formula, space group, system, method, remark, result
WSi2 (tungsten disilicide), #139, point defect Ni_i, r2SCAN, -, net Bader charge of nickel -2.36 e; local magnetic moment on Ni 0.0 μ_B; relaxation volume 15.5 Å3; shortest Ni-Si interatomic distance 2.05 Å; shortest Ni-W interatomic distance 2.59 Å
"H-capped germanium (100)-(2×1) surface, one H on each atom of the dimers", -, "butanethiol adsorbed, 1.28 nm² cell, gas at 10 Pa", transition-state theory on optB88-vdW//r2SCAN+rVV10, not checked against measurements, "lg θeq for molecular adsorption at 250 °C, with no reactions considered -8.4"